Computed values

Calculations on the reaction C2H5* → C2H4 + H* at a full inhibitor layer of iodoethane (bound by EtI → C2H5* + I*; 2.7 per nm²) on clean (111) surface of copper (lateral cell area: 1.48 nm²) with transition-state theory on optB88-vdW//r2SCAN+rVV10 (remark: r2SCAN+rVV10 missed its lab check on layers' densities and losses) yield a log10 of the site-normalized net reaction rate in s⁻¹ at 150 °C, with competing channels neglected of 4.5, a log10 of the site-normalized net reaction rate in s⁻¹ at 250 °C, with competing channels neglected of 6.1, a log10 of the site-normalized net reaction rate in s⁻¹ at 350 °C, with competing channels neglected of 7.2 and a log10 of the site-normalized net reaction rate in s⁻¹ at 450 °C, with competing channels neglected of 7.9.
Calculations on cubic zinc-blende ZnO with 25% of the cations substituted by Cd (fully relaxed Zn₃₆Cd₁₂O₄₈ supercell, one special quasi-random structure) with PBEsol (remark: not checked against measurements) yield a cell length a of 4.667 Å.
Calculations on the nitrogen-on-oxygen substitutional defect in amorphous indium-gallium-zinc oxide (In:Ga:Zn molar ratio of 3:2:1) (O site, d(Ga–O) = 1.86, 1.95 Å and d(In–O) = 2.15 Å in the defect-free cell) with r2SCAN (remark: a learned potential made the glass; not checked against measurements, and a related check on crystals missed; a single hole may be bound too weakly; one site in one model) yield a charge-state transition level (0/+1) under the CBM of 0.62 eV, a charge-state transition level (-1/0) under the CBM of 0.26 eV, a charge-state transition level (0/+1) referenced to the VBM of 0.80 eV and a charge-state transition level (-1/0) referenced to the VBM of 1.15 eV.
With transition-state theory on HSE06-D3(BJ)//r2SCAN+rVV10, we obtain for RuO4 adsorbed on a full inhibitor layer of butanoic acid (bound by nPrCOOH + NH2* → C4H7O2* + NH3; 4.3 per nm²), less one molecule per cell, on a-Si₃N₄ with 4.3 NH₂/nm² and 4.3 NH/nm² (lateral cell area: 1.16 nm²) (remark: not checked against measurements; its electronic state is in doubt; one patch of a glass that a learned potential made; the slab has a lower form; with estimated vibrations) an Arrhenius E_des for intact molecular desorption at 250 °C of 0.27 eV, a log10 of the molecular desorption rate constant in s⁻¹ at 150 °C of 12.1 and a log10 of the molecular desorption rate constant in s⁻¹ at 250 °C of 12.8.
With transition-state theory on HSE06//r2SCAN+rVV10 with r2SCAN+rVV10's prefactor, we obtain for a single Cu atom adsorbed on clean GaAs(110) (remark: the same calculation in r2SCAN+rVV10 missed its lab check on barriers; the adatom is metastable, as it's lower once it enters or rearranges the surface) a single-path hopping rate in the most favourable direction at 25 °C of 3.5e+10 s⁻¹ and a single-path hopping rate in the most favourable direction at 100 °C of 8.1e+10 s⁻¹.
With r2SCAN with semicore states, we obtain for a Zn atom (bonded to 4 O at 1.88 to 1.99 Å) in amorphous InGaZnO_x (In/Ga/Zn molar ratio 4/2/3) (quenched structure 4, no defects) (remark: such values missed their lab check; a learned potential made the glass) a ⁶⁷Zn quadrupole coupling constant (C_Q) of -24.1 MHz.
With ωB97M-V//ωB97X-D3(BJ), we obtain for gaseous VCl2 (name: vanadium dichloride) a V 3d character of the excess-electron orbital in the relaxed anion of 88 %, a Cl 3p character of the excess-electron orbital in the relaxed anion of 10 % and a r_rms of the extra electron's orbital in the relaxed anion of 1.2 Å.
Calculations on the reaction NH2* + H* → NH3(g) (recombinative desorption) at an adatom and the nearest rest atom (N-H and In-NH2) on InN(0001)-2x2 (N adatoms, otherwise H-covered) (1.30 nm² slab cell) with r2SCAN+rVV10 (remark: a structure isn't fully relaxed) yield a ZPE contribution to the reaction energy, taken to the separated products of -0.06 eV.
Calculations on gaseous OsO3F2 (name: difluorotrioxoosmium) with ωB97X-D3(BJ) yield an Os(center)–O(ligand) distance of 1.677 Å, an Os(center)–F(ligand) distance of 1.880 Å, a θ(F–Os–F) of 180 degrees, a θ_F-Os-O of 90 degrees and a θ(O–Os–O) of 120 degrees.
Calculations on the gas-phase reaction B(iPr)Cl2 → BCl2 + iPr with a collision-limit estimate on r2SCAN-D4//PBE0-D3(BJ) (remark: not checked against measurements) yield an upper bound on log10(k∞/s⁻¹) at 200 °C of -21.6, an upper bound on log10(k∞/s⁻¹) at 300 °C of -14.4 and an upper bound on log10(k∞/s⁻¹) at 400 °C of -9.4.
Calculations on the gas-phase oxidative addition Ru(cymene) + NH3 → RuH(cymene)(NH2) (cymene: p-cymene) with ωB97X-D3(BJ) yield a q(Ru) (Hirshfeld, product) of 0.30 e.
Calculations on the jump of one matrix rhodium atom into an adjacent vacant rhodium site in orthorhombic Rh₂Si in Pnma, No. 62 (migration path of length 2.8 Å and fractional vector [-0.18, -0.5, -0.23], initial site Rh 4c with closest neighbor Si at 2.47 Å, final site Rh 4c with closest neighbor Si at 2.39 Å) with r2SCAN (remark: not checked against measurements) yield a migration barrier of 1.51 eV and a saddle-point energy relative to the final state of the forward jump of 1.55 eV.
Calculations on the first intermediate in the aqueous cleavage of the Si-N bond of Si(NH2)3-NHSi(OH)3 (a cluster model of silicon nitride) by F⁻ (3 further explicit waters, etchant at 1 mol/L, associative path; at this point: adduct) with ωB97M-V/SMD//B3LYP-D4 yield a Wiberg bond index (WBI) for the Si-N bond to the departing group of 0.69, a net atomic charge of the silicon centre from intrinsic atomic orbitals of 1.73 e, a charge of the departing N atom in the intrinsic atomic orbital basis of -1.20 e and a Si-F Wiberg bond order (new bond) of 0.40.
With HSE06 ΔSCF, we obtain for a Si atom (bonded to 1 O at 1.64 Å and 3 C at 1.88 to 1.90 Å; 4.1 Å from the defect's centre; 0.7 Å into the 4H-SiC from the interface at the Si face (0001) of 4H-SiC) at interstitial H (charge +1; 4.5 Å into the 4H-SiC from the interface at the Si face (0001) of 4H-SiC) in a stack of SiO₂/4H-SiC stack with (0001) and (000-1) interfaces (remark: atoms' shifts narrowly missed their lab check; one small model of the interface; the frozen core made Si's shifts 12% too large in test molecules) a change in the same atom's Si 2p binding energy on introducing the defect of 0.37 eV.
Calculations on an In atom (bonded to 6 O at 2.05 to 2.49 Å) in amorphous InGaZnO_x (In/Ga/Zn molar ratio 2/1/1) (quenched structure 2, no defects) with HSE06 on r2SCAN geometries (remark: such values missed their lab check, which had only other elements; a learned potential made the glass) yield a ¹¹⁵In NQCC (C_Q) of -119 MHz.
Calculations on an O atom (bonded to 2 In and 1 Zn; 2.85 Å from the defect) at an O vacancy holding one H (charge -1; as H on metal; the missing O was bonded to 1 In, 1 Ga and 1 Zn; nearest metals Ga at 1.6 Å, In at 2.2 Å, Zn at 2.9 Å, In at 3.3 Å and In at 3.5 Å) in amorphous In-Ga-Zn oxide (In:Ga:Zn = 5:1:6) with HSE06 on r2SCAN geometries (remark: such values missed their lab check; a learned potential made the glass; it may ionize in a larger cell; metals trap two of the electrons, and in HSE06 such forms are almost never as stable as charge +1) yield an electric quadrupole coupling constant C_Q of the O-17 nucleus of 4.09 MHz.
With B2GP-PLYP-D3(BJ)//ωB97X-D3(BJ), we obtain for gaseous InCl3(NH3) (name: amminetrichloroindium) (remark: not checked against measurements) an ionisation energy (vertical) of 11.03 eV, an adiabatic IP of 10.14 eV, an EA_v of 0.37 eV, an EA_adiab of 1.48 eV and a vertical detachment energy (VDE) of the anion of 2.74 eV.
With PBE0-D3(BJ)/SMD//B3LYP-D4 with 12 explicit outer waters, we obtain for the aqueous equilibrium [SiO(OH)3]⁻ + C2H4O2 ⇌ [Si(C2H3O2)(OH)4]⁻ (ligand, in any protonation state: acetate) (remark: not checked against measurements, and ωB97M-V/SMD's mean absolute error on binding constants is 1.8 log units) a log10 equilibrium constant (25 °C) of -3.9.
Calculations on Zr on Ru's site next to a vacancy of Ru in hcp Ru in P63/mmc (in the lowest form on its migration path) with PBEsol (remark: a rival form or path lies close; this method missed its lab check) yield a relaxation volume of 2.1 Å³.
With PBE0-D3(BJ)//ωB97X-D3(BJ), we obtain for the gas-phase abstraction Ru(cymene)(chd) + H → Ru(cyclo[CH2CHCHCHCHCH])(cymene) + H2 (chd: 1,3-cyclohexadiene, cymene: p-cymene) (remark: the same calculation in ωB97M-V missed its lab check on activation energies) an activation enthalpy ΔH‡ at 298 K for the doublet pathway from isolated reactants of -1.7 kJ/mol.
Calculations on benzene adsorbed on α-cristobalite SiO2(101) with 2.4 OSiMe3 and 2.4 OH per nm² (not dissociated, surface concentration 0.61E14 cm-2) with r2SCAN+rVV10 (remark: one of several forms of this termination) yield a shortest nonbonded distance from C of the adsorbed species to H of the substrate surface of 2.60 Å.
Calculations on As on Si's site next to In on Si's site in diamond cubic Si in Fd-3m (charge 0, atom: As with 3 Si at 2.39 Å and 1 In at 2.62 Å, part of the defect) with PBEsol ΔSCF on r2SCAN geometries (remark: such values missed their lab check; one k-point can split like atoms by about 0.3 eV) yield an As 3d core-level binding energy shift relative to substitutional As on the Si site in charge state +1 of -0.71 eV.
With transition-state theory on rev-vdW-DF2//r2SCAN+rVV10, we obtain for the reaction Ru(PhEt)(Et-chd) → Ru(PhEt)* + Et-chd* (Ru(PhEt)(Et-chd) = (1-ethyl-1,4-cyclohexadiene)(ethylbenzene)ruthenium) at a full inhibitor layer of aniline (bound by aniline → C6H6N* + ½ H2; 4.5 per nm²) on bare TiN(100) surface (1.78 nm² surface unit cell, gas-phase pressure of 10 Pa) (remark: not checked against measurements; a structure isn't fully relaxed; a surface atom is drawn up, over an unknown barrier; from a constrained structure, not a true saddle; its electronic state is in doubt; the final products' energy is unknown; with estimated vibrations) a log10 of the site-normalized net reaction rate in s⁻¹ at 150 °C, with competing channels neglected of -70.2, a log10 of the site-normalized net reaction rate in s⁻¹ at 250 °C, with competing channels neglected of -57.0 and a log10 of the site-normalized net reaction rate in s⁻¹ at 350 °C, with competing channels neglected of -48.1.
Calculations on an O interstitial in diamond (carbon) (charge-neutral) with PBEsol (partly with r2SCAN force constants) + T-matrix and Boltzmann transport (remark: the same calculation in r2SCAN missed its lab check; from a small supercell, whose images affect the defect strongly) yield a lattice thermal conductivity at 300 K for a defect concentration of 1 × 10¹⁷ cm⁻³ of 2310 W/(m·K), a lattice thermal conductivity at 300 K for a defect concentration of 1 × 10¹⁸ cm⁻³ of 2260 W/(m·K), a lattice thermal conductivity κl (300 K, 1e19 defects/cm³) of 1900 W/(m·K), a lattice heat conductivity for 1 × 10²⁰ defects per cubic centimetre at 300 K of 999 W/(m·K) and a κph (T = 300 K, n_def = 1 × 10²¹ cm⁻³) of 361 W/(m·K).
With harmonic transition-state theory on rev-vdW-DF2, we obtain for Mo(NH)Cl₃* → MoNCl₃* + H* on the Mo/N-terminated β-Mo₂N(001) surface (remark: this method missed its lab check on barriers; the program warned about an electronic state) a base-10 logarithm of the forward reaction rate constant in s⁻¹ at 200 °C of 3.3, a base-10 logarithm of the forward reaction rate constant in s⁻¹ at 300 °C of 5.1 and a base-10 logarithm of the forward reaction rate constant in s⁻¹ at 400 °C of 6.3.
Calculations on an isolated Sc⁰–Cs⁰ atom pair (spin-polarized (unrestricted), lowest state found) with scalar-relativistic PBE0 (remark: unlike r2SCAN's) yield a difference between the numbers of majority- and minority-spin electrons at 0.35 Å of 4 and a difference between the numbers of majority- and minority-spin electrons at 1 Å of 2.
With HSE06 on r2SCAN geometries, we obtain for a Ga atom (bonded to 4 O; 3.48 Å from the defect) at an O vacancy holding one H (charge -1; as H on metal; the missing O was bonded to 3 In; nearest metals In at 1.7 Å, In at 1.9 Å, In at 2.4 Å, Ga at 3.4 Å and In at 3.4 Å) in amorphous In-Ga oxide (In:Ga = 1:1) (remark: such values missed their lab check; a learned potential made the glass; metals trap two of the electrons, and in HSE06 such forms are almost never as stable as charge +1) a ⁷¹Ga quadrupole coupling constant (C_Q) of 22.4 MHz.
Calculations on V_Ir-mediated Cu_Ir diffusion in iridium (path: the lowest for long-range travel) with RPBE yield a barrier height for migration of 2.21 eV.
Calculations on the gas-phase reaction SiMe2Cl2 + HF → SiMeFCl2 + CH4 with PBE0-D3(BJ) (remark: not checked against measurements; the barrier from the reactants' complex may be much higher) yield a HTS − ΣH(separated reactants) at 298 K, one step of 146.2 kJ/mol and an entropy of activation at 298 K and 1 bar (elementary step, from separated reactants) of -141 J/(mol K).
Calculations on LaAl in Cmcm (r2SCAN structure, axes c < b < a) with r2SCAN + SOC + Boltzmann transport with a constant relaxation time (remark: the same calculation in r2SCAN missed its lab check on Hall coefficients for a constant mean free path; so anisotropic that a polycrystal's value can lie far from the mean) yield an ordinary low-field Hall coefficient RH for B ∥ a at 295 K (negative for electrons) of -15.0 ×10⁻¹⁰ m³/C, an ordinary Hall coefficient for B ∥ b and ωcτ ≪ 1 at 295 K (RH < 0 for electrons) of 14.1 ×10⁻¹⁰ m³/C, an ordinary Hall coefficient R0 in the low-field limit (T = 295 K, H ∥ c, negative for electrons) of -19.7 ×10⁻¹⁰ m³/C and an ordinary Hall coefficient R0 in the weak-field limit at 295 K, averaged over directions (negative for electron-like carriers) of -6.88 ×10⁻¹⁰ m³/C.
Calculations on antipolar HfO₂ (orthorhombic, Pbca, No. 61) with cation-site occupancies of 3.12% La and 3.12% Al and a compensating O-site vacancy fraction of 1.56% (fully relaxed Hf₃₀LaAlO₆₃ supercell, one special quasi-random structure) with HSE06 on r2SCAN+rVV10 geometries (remark: not checked against measurements) yield an energy referenced to the polar Pca21 structure of -15.2 meV per formula unit.
With scalar-relativistic MP2, we obtain for an isolated pair of neutral Sc and Sn atoms (lowest electronic state found, classical scattering by the repulsive part of the potential, by centre-of-mass energy) (remark: not checked against measurements) a transport cross section at 100 eV of 4.65 Å², a transport cross section at 300 eV of 2.76 Å², a transport cross section at 1000 eV of 1.43 Å² and a transport cross section at 3000 eV of 0.723 Å².